Calculated properties

Crystal; Symmetry; Theory; Frequency ω of the strongest infrared-active mode [cm-1]; IR intensity of the most intense mode [km/mol]; Total infrared intensity [km/mol]; Maximum polar LO phonon wavenumber [cm-1]
2H-AgInO2; No. 194; DFT (r2SCAN); 364; 1177; 1958; 640